## Hf5Ga2C3 (space group R-3m), (01-15) surface
r2SCAN results
surface energy per unit area: 2.20 J/m^2

## C49 HfSi2, B(i)
r2SCAN results
B–host binding energy for a single guest atom: -2.55 eV
partial atomic volume of a single added B atom: 12.8 Å^3
change in total cell magnetisation on addition of one boron atom: 0.00 μ_B

## Ag2HgGeTe2S2 (space group C2)
r2SCAN results
computed band-gap energy: 0.30 eV

## Zr4CuSi (space group P4/mcc), (101) surface
r2SCAN results
surface energy per unit area: 1.85 J/m^2

## hexagonal Ti3Zr4 (space group #176), (12-30)-oriented surface
r2SCAN results
surface energy per unit area: 1.95 J/m^2

## Sr3Ru2O7 (space group I4/mmm)
r2SCAN results
remark: the magnetic order is undecided
magnetization M: 0.34 μB per atom

## tetragonal Ca3Hg2Se5 (space group #119)
HSE06 results
computed band-gap energy: 1.52 eV

## orthorhombic Hf3OSi (space group #63), (130)-oriented surface
r2SCAN+rVV10 results
E_vac − E_F: 3.87 eV

## tetragonal AsSc2Se (space group #141)
r2SCAN results
B_0: 89 GPa

## rhombohedral CuLi2Mg2 (space group #166), (01-12)-oriented surface
LDA results
E_vac − E_F: 3.13 eV

## tetragonal CoPt4 (space group #139), (105)-oriented surface
RPBE results
energy of hydrogen adsorption with the revised Perdew–Burke–Ernzerhof (RPBE) functional: -0.38 eV
energy of sulfur adsorption with the revised Perdew–Burke–Ernzerhof (RPBE) functional: -1.441 eV
RPBE adsorption energy difference E_ads(H) − E_ads(S): 1.06 eV

## Hf2Ni3Si (space group P63/mmc)
r2SCAN results
ΔE_f: -0.66 eV atom⁻¹

## triclinic InO4V (space group #2)
r2SCAN results
B_0: 94 GPa
experiment: InO4V (CrVO4-type, Cmcm): bulk modulus 69 GPa

## tetragonal La16SbSi11 (space group #81)
r2SCAN results
magnetization M: 0.00 μB per atom

## cubic BIr6Sc2 (space group #225), (111)-oriented surface
r2SCAN results
E_vac − E_F: 5.15 eV

## orthorhombic Cr3N (space group #20)
r2SCAN results
shear modulus μ: 100 GPa
elastic modulus: 237 GPa

## spinel CdSe4Y2 (space group #227)
r2SCAN+rVV10 results
magnetization M: 0.00 μB per atom

## tetragonal O7Sr3TiV (space group #107)
r2SCAN+U results
remark: the magnetic order is undecided
maximum local magnetic moment: 0.76 μ_B
magnetisation μ_0M: 0.00 T

## wurtzite-stannite Cu2Se4SiZn
PBEsol results
ΔE_f: -0.38 eV atom⁻¹

## monoclinic InSr2Zn2 (space group #15), (31-1)-oriented surface
r2SCAN results
surface energy per unit area: 0.66 J/m^2

## Ag2In2Te3S (space group C2)
r2SCAN+rVV10 results
mass per unit volume: 5.79 g/cm3
ΔE vs. competing phases: 22 meV per atom
cohesive energy E_c: 3.15 eV atom⁻¹

## orthorhombic Al3Si2Sr3 (space group #63)
r2SCAN results
mean atomic volume: 26.8 Å^3/atom

## orthorhombic Ge4Rb3 (space group #71), (001)-oriented surface
r2SCAN results
ΔE_ads of undissociated CH4 at the r²SCAN level: -0.09 eV

## hexagonal Sb3SiZr5 (space group #193)
r2SCAN results
magnetization M: 0.00 μB per atom